Simulation summary

T-phase (P42/nmc) ZrO₂ (100) film with 8 layers of metal ions and vacuum on both sides, orientation given for a 3.6 × 3.6 × 5.2 Å bulk cell, 1 × 2 nitrogen atoms replacing 1 × 3 oxygen atoms per 37 Å² cell on each face by r2SCAN+rVV10 (remark: not checked against measurements; it may have no barrier to the lower form; only metastable) → Δd_1,2/d_bulk (cation layers counted from the surface, average of both surfaces) -7.6 %, Δd_2,3/d_bulk (cation layers counted from the surface, average of both surfaces) -5.6 %, Δd_3,4/d_bulk (cation layers counted from the surface, average of both surfaces) 6.7 %, Δd_4,5/d_bulk (cation layers counted from the surface, average of both surfaces) -5.0 %
freestanding (110)-oriented HfO₂ thin film 8 cation layers thick, cut from the ferroelectric orthorhombic Pca2_1 phase, polar axis along c, 3 O per surface replaced by 2 F each, per 36 Å² cell by r2SCAN+rVV10 (remark: not checked against measurements; it may have no barrier to the lower form; only metastable) → Δd_1,2/d_bulk (cation layers counted from the surface, average of both surfaces) 6.2 %, Δd_2,3/d_bulk (cation layers counted from the surface, average of both surfaces) 2.8 %, Δd_3,4/d_bulk (cation layers counted from the surface, average of both surfaces) -0.2 %, Δd_4,5/d_bulk (cation layers counted from the surface, average of both surfaces) -0.2 %
m-Hf₀.₅Zr₀.₅O₂ (010) slab in vacuum (P21/c, 6 cation layers), alternating Hf and Zr planes, 1 NH₃ adsorbed per 27 Å² cell on each surface by r2SCAN+rVV10 (remark: not checked against measurements; sensitive to the arrangement of H) → relative change in interlayer spacing from the bulk value for cation layers 1 and 2 (layer 1 at the face with the higher vacuum level) -0.2 %, relative change in interlayer spacing from the bulk value for cation layers 2 and 3 (layer 1 at the face with the higher vacuum level) 0.3 %, relative change in interlayer spacing from the bulk value for cation layers 3 and 4 (layer 1 at the face with the higher vacuum level) -0.2 %, relative change in interlayer spacing from the bulk value for cation layers 4 and 5 (layer 1 at the face with the higher vacuum level) 0.2 %, relative change in interlayer spacing from the bulk value for cation layers 5 and 6 (layer 1 at the face with the higher vacuum level) -0.1 %